Simulation summary

| crystal | expt. | method | Debye temperature [K] |
|---|---|---|---|
| rock-salt RbCl | Debye temperature 157 K (NaCl type, 298 K, diffraction, X-ray Debye-Waller factors) | r²SCAN0 | 176 |